Calculated properties

Q: What does r2SCAN give for missing O atom with H added, near the boundary of amorphous SiO2 on amorphous InGaZnO4 (model 2) (0.5 Å into the a-InGaZnO4 from interface 2) (remark: one site in one model; the defect moves or rebonds away from this site; a lower structure may be missing; not checked against measurements)?
A: The E_b(H) at E_F = E_C of a-InGaZnO4 (vs. free H atom, E_b > 0 means bound) is 2.32 eV.